Simulation summary

Au (space group #225), Pb replacing Au at the coherent twin interface with (111) twin plane, vs. its position in the bulk host by r2SCAN (VASP) (remark: not checked against measurements) => site energy at 0.0 Å from the fault center (hexagonal stacking) -0.062 eV, site energy at 2.4 Å from the fault center (cubic stacking) -0.036 eV, site energy at 4.8 Å from the fault center (cubic stacking) -0.003 eV
W (space group #229), Sn impurity on the (110) surface, (5 4 -1) vicinal without reconstruction, 11.6 Å wide terraces separated by steps running along [1-11], Sn–Sn spacing 8.2 Å parallel to the steps, with respect to Sn replacing an outermost-layer W atom midway between steps by RPBE on rescaled PBEsol geometries (remark: not checked against measurements) => site energy E<sub>site</sub> of an impurity substituting for a host W atom in the step-edge row -0.43 eV, site energy as a step-attached adatom (extra W atom referenced to the bulk) -0.46 eV, relative energy of the adatom-on-terrace configuration (additional W atom taken at the bulk energy per atom) 0.16 eV
Cu (space group Fm-3m), solute Sb on the (100) surface, unreconstructed, with the step along [011], on the vicinal (9 -1 1) surface with terraces 11.4 Å wide, one Sb per 7.6 Å of step, relative to Sb in place of a top-layer Cu atom in the terrace's middle by RPBE on rescaled PBEsol geometries (remark: not checked against measurements) => site energy E<sub>site</sub> of an impurity substituting for a host Cu atom in the step-edge row -0.20 eV, site energy for substitution of a top-layer Cu atom at the foot of the step 0.50 eV, site energy as a step-attached adatom (extra Cu atom referenced to the bulk) -0.06 eV, relative energy of the adatom-on-terrace configuration (additional Cu atom taken at the bulk energy per atom) 0.15 eV
AlSb (space group F-43m), interstitial Cu at the intrinsic stacking fault on (111), charge +1, relative to its lowest site in the bulk on the polar fault's lower-energy side by r2SCAN (VASP) (remark: not checked against measurements; uncertain by about 0.005 eV from the potential step across the fault) => site energy at 0.0 Å from the fault center with 3 Al and 3 Sb neighbors -0.074 eV, E<sub>site</sub> (1.8 Å from the fault midplane toward the anion face, neighbors: 3 Al + 3 Sb) -0.056 eV, defect site energy at a distance of 1.8 Å from the central plane of the fault in the cation-face direction (coordination: 3 Al, 3 Sb) -0.061 eV, defect site energy at a distance of 3.6 Å from the central plane of the fault in the cation-face direction (coordination: 3 Sb, 3 Al) -0.042 eV, E<sub>site</sub> (3.6 Å from the fault midplane toward the anion face, neighbors: 3 Al + 3 Sb) -0.014 eV, defect site energy at a distance of 5.4 Å from the central plane of the fault in the cation-face direction (coordination: 3 Al, 3 Sb) -0.015 eV